Computed values

1. single O atom inserted into amorphous Ti38B25N37, in one cell, at the highest saddle of the easiest endless path, with nearby atoms B 1.49, B 1.69, B 1.73, Ti 2.04, Ti 2.61 Å away, without zero-point energy: RPBE on rescaled r2SCAN geometries (remark: not checked against measurements; for H in metallic glasses such barriers are mostly above the measured ones; a learned potential made the glass) activation energy for permeation per atom relative to triplet O2 gas -0.57 eV
2. the gas-phase dissociative ionization e⁻ + AlMe2(NEt2) → AlMe(NEt2) + CH3⁺ + 2 e⁻: CCSD(T)//ωB97X-D3(BJ) (remark: not checked against measurements) thermochemical reaction threshold ΔE(0 K) 13.39 eV
3. α-cristobalite SiO2(101) with 4.9 single silanols per nm², reaction O-H* + Fe(iPr-amd)2 → O-Fe(iPr-amd)* + HiPr-amd (first ligand exchange; iPr-amd = N,N'-diisopropylacetamidinato), 1.63 nm² cell: rev-vdW-DF2//r2SCAN+rVV10 (remark: r2SCAN+rVV10 missed its lab check on barriers) activation barrier relative to the adsorbed state 0.20 eV, apparent activation energy (TS relative to the separated reactants) -0.85 eV, barrier for the back reaction of the adsorbed products 0.94 eV, overall reaction barrier, maximum energy rise from any state to a subsequent state, including product desorption 1.45 eV
4. amorphous In-Ga-Zn oxide (In:Ga:Zn = 2:1:3), Zn atom (bonded to 4 O; 3.65 Å from the defect) at interstitial H (charge -1; as H on metal; nearest metals Zn at 1.7 Å, Zn at 1.7 Å, Zn at 2.5 Å, Zn at 2.7 Å and In at 3.0 Å): r2SCAN (remark: not checked against measurements; a learned potential made the glass; usually not the lowest form at this charge; includes a lasting rearrangement of the glass; without the cell's charged background, about 0.2 eV higher per unit of positive charge; with the core hole its sign may differ) initial-state contribution to the Zn 1s binding energy shift from the average over Zn atoms in the defect-free film -0.06 eV, ΔE_B(Zn 1s, initial state) with respect to the same site in the defect-free cell 0.05 eV
5. diamond:Sn (Fd-3m host, 1.56% Sn occupancy of the C sites, 2.8×10²¹ dopants per cm³), periodic dopants in the neutral charge state, lattice vectors of the r2SCAN-relaxed undoped host, spin-orbit effects omitted: HSE06 on r2SCAN geometries (remark: not checked against measurements) shift of the valence band maximum on doping, referenced to the host atomic cores 0.536 eV, fraction of spectral weight preserved at the valence band edge 65 %, Sn contribution to the valence band maximum 14 %, CBM shift upon doping, with host-core alignment -0.041 eV, spectral weight retained by the conduction band edge 92 %, tin character of the conduction band edge 4.5 %
6. amorphous In-Ga-Zn oxide (In:Ga:Zn = 10:1:1), O atom (bonded to 3 In; 2.68 Å from the defect) at an O vacancy holding one H (charge -1; as H on metal; the missing O was bonded to 3 In; nearest metals In at 1.8 Å, In at 2.2 Å, In at 2.2 Å, In at 2.9 Å and In at 3.6 Å): r2SCAN (remark: such values missed their lab check; a learned potential made the glass; it may ionize in a larger cell; metals trap two of the electrons, and in HSE06 such forms are almost never as stable as charge +1) ¹⁷O quadrupole coupling constant (C_Q) -2.79 MHz, asymmetry η_Q of the quadrupole coupling tensor 0.83
7. loss of H⁺ and H2O from the neutral complex [Hf(C2O4)2(H2O)4] to form [Hf(C2O4)2(OH)(H2O)2]⁻ in water, ligand, in any protonation state: oxalate: ωB97M-V/SMD//B3LYP-D4 with no outer waters and a literature proton hydration energy (remark: this method missed its lab check; the method's mean absolute error on like measurements is 4.1 log units) negative base-10 logarithm of the acid dissociation constant at 25 °C -3.2, standard molar Gibbs energy of reaction at 25 °C -18.4 kJ mol⁻¹
8. GaN(10-10), with one F on each top Ga and one H on each top N, Si atom (in C3H9Si; bonded to 3 C, and to F of the surface) of reacted SiMe3Cl (split into C3H9FSi (with F from the slab, with no bond to the surface) and Cl (on Ga)), surface coverage 1.01 nm⁻²: r2SCAN on r2SCAN+rVV10 geometries (remark: other products may be lower) ground-state Bader charge of Si 2.90 e, net Bader charge of the core-ionized silicon atom, core-hole charge included 2.17 e, screening electrons gained by the adsorbate with the core hole (Bader count, which overstates charge transfer) 0.19
9. c-CH(SiH2)CHCHCHCH on Ti5Si3(0001) with mixed Si/Ti termination: RPBE//rev-vdW-DF2 (remark: the same calculation in rev-vdW-DF2 missed its lab check; the program warned about an electronic state; some starts fell apart, so it may be short-lived) ΔE_form with SiH4, CH4 and H2 gases as the energy reference 5.27 eV
10. Re (P63/mmc), Zr migration by the vacancy mechanism, on Re's site, paired with a vacancy of Re: optB86b-vdW on r2SCAN geometries (remark: not checked against measurements) migration energy in the (001) plane 1.76 eV, upper-bound activation energy for migration in three dimensions 1.83 eV, highest saddle-point energy for solute jumps, relative to the most stable solute–vacancy pair 1.76 eV, impurity–vacancy binding energy (positive if attractive) 0.64 eV
11. amorphous ternary oxide containing gallium and zinc in a mole ratio of 2 to 1, 14 O atoms (those within 4 Å of the defect) at interstitial H (charge -1; as H on metal; nearest metals Zn at 1.6 Å, Ga at 1.9 Å, Ga at 2.9 Å, Ga at 2.9 Å and Ga at 3.0 Å): r2SCAN (remark: not checked against measurements; a learned potential made the glass; usually not the lowest form at this charge; without the cell's charged background, about 0.2 eV higher per unit of positive charge) site-averaged initial-state O 1s CLBE shift relative to the same sites without the defect -0.25 eV
12. protolytic elimination of HI from MoH(O)2I + H2 to form MoH2(O)2 in the gas phase: collision-limit rate theory on CCSD(T)//ωB97X-D3(BJ) (remark: the same calculation in ωB97M-V missed its lab check on rates; no saddle was found, and the real rate may be far lower) log10 of an upper limit on the rate constant (cm³ molecule⁻¹ s⁻¹) at 100 °C in the high-pressure limit -29.0, log10 of an upper limit on the rate constant (cm³ molecule⁻¹ s⁻¹) at 200 °C in the high-pressure limit -24.7, log10 of an upper limit on the rate constant (cm³ molecule⁻¹ s⁻¹) at 300 °C in the high-pressure limit -21.9, log10 of an upper limit on the rate constant (cm³ molecule⁻¹ s⁻¹) at 400 °C in the high-pressure limit -20.0
13. a-In–Ga–Zn–O with cation ratio In:Ga:Zn = 2:1:2, O atom (neighbours Ga at 1.86 Å (which has 5 O), Zn at 1.89 Å (5 O), Zn at 1.90 Å (4 O); 3.94 Å from the defect) at an O vacancy (charge +2; the missing O was bonded to 3 In and 1 Zn; nearest metals Zn at 2.0 Å, In at 2.2 Å, In at 2.6 Å, Zn at 2.8 Å and In at 3.2 Å): r2SCAN (remark: such values missed their lab check; a learned potential made the glass) ¹⁷O quadrupole coupling constant (C_Q) 4.45 MHz, asymmetry η_Q of the quadrupole coupling tensor 0.33
14. rhodium monosilicide (RhSi) (#198), B20 structure, shear strain on (001) in the [100] direction, with all other stresses relaxed: PBEsol (remark: the same calculation in r2SCAN missed its lab check) ideal shear strength (first maximum of the true stress) 12.3 GPa
15. magnesia (MgO), Tc-for-Mg substitution, total magnetic moment 2 μB for q = +1 and 1 μB for q = 0: HSE06 (remark: such values missed their lab check) emission FWHM at 0 K for electron capture in charge state +1 0.72 eV
16. Sn-doped polar orthorhombic Hf0.5Zr0.5O2 (Pca2₁) with Sn on 6.25% of cation sites, (111) film, +2% biaxial strain, Hf15Zr15Sn2O64 SQS cell, single domain, axis 1 = long axis, axis 3 ∥ P (fluorite reference): r2SCAN+rVV10 (remark: not checked against measurements) piezoelectric coefficient e33 -2.02 C/m2, piezoelectric coefficient e31 -3.41 C/m2, piezoelectric coefficient e32 -2.20 C/m2, piezoelectric coefficient e15 -0.53 C/m2, piezoelectric coefficient e24 0.56 C/m2